Computed values

non-crystalline InGaZnO4, Zn atom (bonded to 4 O at 1.86 to 2.11 Å), defect-free quenched configuration #7 by HSE06 on r2SCAN geometries (remark: such values missed their lab check; a learned potential made the glass) -> nuclear quadrupole coupling constant C_Q of ⁶⁷Zn -30.2 MHz